With r²SCAN, we obtain for the γ-line for a rigid shift of 1/2[110] on the (001) plane of boron arsenide (BAs) in F-43m, no. 216 (glide plane in the 1.20 Å interlayer gap) a slip vector length of 3.383 Å. Calculations on the γ-line for a rigid shift of 1/3[-12-10] on the (10-10) plane of beryllium oxide (BeO) in P63mc, no. 186 (interplanar spacing at the slip plane 1.54 Å, 2% biaxial tensile strain in the slip plane) with r²SCAN yield a slip vector length of 2.745 Å. Calculations on the γ-line for a rigid shift of 1/3[-1-123] on the (11-22) plane of cadmium (Cd) in P63/mmc, no. 194 with r²SCAN yield a slip vector length of 6.526 Å. With r²SCAN, we obtain for the γ-line for a rigid shift of 1/2[1-10] on the (110) plane of hafnium nitride (HfN) in Fm-3m, no. 225 (ε⊥ = −3% (tension positive), energies as enthalpies at the resulting constant normal stress) a slip vector length of 3.200 Å. With r²SCAN, we obtain for the γ-line for a rigid shift of 1/6[11-2] on the (111) plane of germanium (Ge) in Fd-3m, no. 227 (glide-set slip) a slip vector length of 2.318 Å. Calculations on the γ-line for a rigid shift of 1/6[-1-12] on the (111) plane of lead selenide (PbSe) in Fm-3m, no. 225 with r²SCAN yield a slip vector length of 2.522 Å. With r²SCAN, we obtain for slip by 1/2[1-10] on (111) in GaSb in F-43m (in the shuffle set, under 3% tensile strain along the plane's normal, counting the work against that constant stress) a slip vector length of 4.336 Å. With r²SCAN, we obtain for the γ-line for a rigid shift of 1/2[1-10] on the (111) plane of silicon carbide (SiC) in F-43m, no. 216 (shuffle set, 3% compressive strain normal to the slip plane, including work against the constant normal stress) a slip vector length of 3.080 Å. With r²SCAN, we obtain for slip by 1/2[10-1] on (111) in TiAl in P4/mmm a slip vector length of 2.843 Å. Calculations on the γ-line for a rigid shift of 1/3[-12-10] on the (10-11) plane of zinc (Zn) in P63/mmc, no. 194 with r²SCAN yield a slip vector length of 2.604 Å. With r²SCAN, we obtain for the γ-line for a rigid shift of 1/2[1-10] on the (110) plane of hafnium carbide (HfC) in Fm-3m, no. 225 a slip vector length of 3.282 Å. With r²SCAN, we obtain for the γ-line for a rigid shift of 1/3[1-100] on the (0001) plane of osmium (Os) in P63/mmc, no. 194 a slip vector length of 1.581 Å. With r²SCAN, we obtain for slip by [110] on (001) in RhSi in P213 (between atomic planes 1.43 Å apart) a slip vector length of 6.623 Å. Calculations on the γ-line for a rigid shift of 1/2[1-10] on the (111) plane of zinc telluride (ZnTe) in F-43m, no. 216 (on the shuffle plane, slip plane compressed equibiaxially by 2%) with r²SCAN yield a slip vector length of 4.237 Å. Calculations on the γ-line for a rigid shift of 1/2[1-10] on the (111) plane of gallium phosphide (GaP) in F-43m, no. 216 (on the shuffle plane, hole density nh = 10×10²⁰ /cm³ (free carriers)) with r²SCAN yield a slip vector length of 3.855 Å. Calculations on the γ-line for a rigid shift of 1/2[1-10] on the (111) plane of silver (Ag) in Fm-3m, no. 225 with r²SCAN yield a slip vector length of 2.903 Å.